First-principles data

ordered Sc0.2Ga0.4Al0.4N (space group R3m, no. 160), biaxial ε∥ = -0.5%, (0001) plane by DFT-PBEsol → energy difference ΔE with respect to the unstrained lattice 0.731 meV/atom, average in-plane normal stress (+ tensile, − compressive) -2.042 GPa
Y2PdAg (space group P4/mmm, no. 123), biaxial ε∥ = -1%, (110) plane by DFT-PBEsol → energy difference ΔE with respect to the unstrained lattice 1.794 meV/atom, average in-plane normal stress (+ tensile, − compressive) -1.283 GPa
LaCu2BiO2Se2 (space group P4mm, no. 99), biaxial ε∥ = +1.5%, (100) plane by DFT-PBEsol → energy difference ΔE with respect to the unstrained lattice 3.529 meV/atom, average in-plane normal stress (+ tensile, − compressive) 2.161 GPa
MgCdHg2Se4 (space group I-42m), +1.6% uniaxial strain along [100], other dimensions held by DFT-PBEsol → energy difference ΔE with respect to the unstrained lattice 1.358 meV/atom, longitudinal stress in uniaxial tension (+) or compression (−) 0.968 GPa
ordered PbSe0.5S0.25Te0.25 (space group Cm, no. 8), +1% strain applied along the [001] axis by GFN1-xTB (tight binding) → energy difference ΔE with respect to the unstrained lattice 0.337 meV/atom, longitudinal stress in uniaxial tension (+) or compression (−) 0.370 GPa
Bi2GeO5 (space group Cmc21, no. 36), biaxial ε∥ = +0.75%, (100) plane by DFT-PBEsol → energy difference ΔE with respect to the unstrained lattice 0.540 meV/atom, average in-plane normal stress (+ tensile, − compressive) 0.787 GPa
tetragonal YOF (space group P4/nmm), +1.5% shear strain between [110] and [001] by DFT-r2SCAN → energy difference ΔE with respect to the unstrained lattice 0.342 meV/atom, τ 0.547 GPa
wurtzite GaAs (space group P63mc), +1.5% biaxial strain in the (11-20) plane by GFN1-xTB (tight binding) → energy difference ΔE with respect to the unstrained lattice 3.786 meV/atom, average in-plane normal stress (+ tensile, − compressive) 1.659 GPa
zinc-blende indium antimonide (space group F-43m, no. 216), uniaxial strain ∥ [110]: +3.6%, transverse dimensions constant by DFT (LDA) → energy difference ΔE with respect to the unstrained lattice 9.948 meV/atom, longitudinal stress in uniaxial tension (+) or compression (−) 2.649 GPa
Na2TaBiO6 (space group R3), +1.6% biaxial strain in the (10-10) plane, other dimensions held by MACE-MPA-0 (machine-learned potential) → energy difference ΔE with respect to the unstrained lattice 5.392 meV/atom, average in-plane normal stress (+ tensile, − compressive) 3.972 GPa
Ca3PbF8 (space group Pm-3m, no. 221), biaxial ε∥ = -0.8%, (001) plane by PET-OMAD-S (machine-learned potential) → energy difference ΔE with respect to the unstrained lattice 0.907 meV/atom, average in-plane normal stress (+ tensile, − compressive) -1.284 GPa
LuNi2Si2 (space group I4/mmm, no. 139), -2% strain applied along the [100] axis by PET-OMat-S (machine-learned potential) → energy difference ΔE with respect to the unstrained lattice 3.147 meV/atom, longitudinal stress in uniaxial tension (+) or compression (−) -3.399 GPa